Computed values

Q: What does PBEsol on rescaled r2SCAN geometries give for a suspended (100)-oriented film, 1.1 nm in thickness, of CoSi (No. 198) (20 atomic planes, top and bottom both Co/Si-terminated, each 0.87 Å from the next Co/Si layer inward as cut, ordered overlayer of 5.2 F adatoms per nm² on the upper surface) (remark: functionals differ widely on its moments)?
A: The DOS(E<sub>F</sub>) normalised by the number of atoms in the conductor is 0.555 states/(eV atom).

Q: What does RPBE on rescaled r2SCAN geometries give for a freestanding [2-1-10]-oriented nanowire, 1.58 nm in diameter, of MoP (No. 187) (44 atoms per unit cell, composition Mo<sub>22</sub>P<sub>22</sub>) (remark: functionals differ widely on its moments)?
A: The g(E<sub>F</sub>), electronic density of states per atom at the Fermi level is 0.652 states/(eV atom).

Q: What does PBEsol on rescaled r2SCAN geometries give for a free-standing 0.74 nm thick (111) film of NiAl (Pm-3m) (9 atomic layers, both faces Al-terminated, with 7.1 H atoms/nm² adsorbed in an ordered layer on the top face)?
A: The DOS(E<sub>F</sub>) normalised by the number of atoms in the conductor is 0.361 states/(eV atom).

Task: estimate the DFT-PBEsol result for randomly placed Si atoms on Sc sites in ScSi (Cmcm) (6.2 per 100 lattice sites, or 12% of the Sc sites) (remark: many defects may have changed form on relaxing).
Answer: g(E<sub>F</sub>), electronic density of states per atom at the Fermi level 0.53 states/(eV atom)

Q: What does LDA on PBEsol geometries give for structurally amorphous ScAl (rapidly cooled from the liquid state) (remark: not fully relaxed; a learned potential made the glass)?
A: The total DOS per atom at the Fermi energy is 0.92 states/(eV atom) and the energy above the Pm-3m crystal is 0.193 eV/atom.

Task: estimate the r2SCAN on rescaled PBEsol geometries result for a suspended (10-10)-oriented film, 0.64 nm in thickness, of Co (No. 194) (6 atomic layers thick, outermost Co layer on each side 0.71 Å from the subsurface layer before relaxation).
Answer: g(E<sub>F</sub>), electronic density of states per atom at the Fermi level 0.843 states/(eV atom)

Q: What does RPBE on rescaled PBEsol geometries give for a free-standing 1.2 nm thick (110) film of CoAl (Pm-3m) (6 atomic layers, with 8.9 H atoms/nm² adsorbed in an ordered layer on the top face)?
A: The DOS(E<sub>F</sub>) normalised by the number of atoms in the conductor is 0.443 states/(eV atom).

Q: What does DFT-r2SCAN give for a suspended (10-10)-oriented film, 0.76 nm in thickness, of WC (No. 187) (asymmetric slab of 6 atomic layers, C-terminated top surface) (remark: a lower magnetic state may have been missed; magnetic here, unlike the bulk, perhaps spuriously; functionals differ widely on its moments)?
A: The g(E<sub>F</sub>), electronic density of states per atom at the Fermi level is 0.539 states/(eV atom).

Task: estimate the DFT-r2SCAN result for a suspended (100)-oriented film, 1.07 nm in thickness, of Cu (No. 225) (6 atomic layers thick, top surface covered by an ordered fluorine overlayer at 7.8 atoms nm⁻²).
Answer: DOS(E<sub>F</sub>) normalised by the number of atoms in the conductor 0.203 states/(eV atom)

Task: estimate the r2SCAN on PBEsol geometries result for random substitution of tantalum by molybdenum in Ta<sub>2</sub>N (No. 164) (Ta-site fraction 5%, overall site fraction 3.0/100).
Answer: g(E<sub>F</sub>), electronic density of states per atom at the Fermi level 0.38 states/(eV atom)

Q: What does PBEsol on rescaled r2SCAN geometries give for a freestanding [111]-oriented nanowire, 0.44 nm in diameter, of RhAl (No. 221) (6 atoms per unit cell, composition Al<sub>3</sub>Rh<sub>3</sub>) (remark: its moments gain little, and may vanish with more k-points)?
A: The g(E<sub>F</sub>), electronic density of states per atom at the Fermi level is 1.33 states/(eV atom).

Q: What does RPBE on rescaled r2SCAN geometries give for a suspended (110)-oriented film, 0.75 nm in thickness, of CoSi<sub>2</sub> (No. 225) (4-atomic-layer-thick film)?
A: The g(E<sub>F</sub>), electronic density of states per atom at the Fermi level is 0.610 states/(eV atom).

Task: estimate the DFT-PBEsol result for a suspended (100)-oriented film, 0.78 nm in thickness, of Pt (No. 225) (4-atomic-layer-thick film).
Answer: g(E<sub>F</sub>), electronic density of states per atom at the Fermi level 1.78 states/(eV atom)

Task: estimate the RPBE on rescaled r2SCAN geometries result for a free-standing 1.78 nm thick (10-10) film of TaN (P-6m2) (14 atomic layers, unlike faces with the top one Ta-terminated).
Answer: g(E<sub>F</sub>), electronic density of states per atom at the Fermi level 0.285 states/(eV atom)

Q: What does DFT-PBEsol give for randomly located oxygen interstitial defects (O_i) in PtSi (No. 62) (3.0 for every 100 atomic sites of the perfect crystal) (remark: the perfect host distorts too; many defects may have changed form on relaxing)?
A: The g(E<sub>F</sub>), electronic density of states per atom at the Fermi level is 0.23 states/(eV atom).

Task: estimate the LDA on PBEsol geometries result for antisite disorder in NiSi2 (Fm-3m) (long-range order parameter 0.74, where 1 is ordered and 0 random).
Answer: g(E<sub>F</sub>), electronic density of states per atom at the Fermi level 0.31 states/(eV atom) and E − E<sub>perfect</sub> per atom 0.130 eV atom⁻¹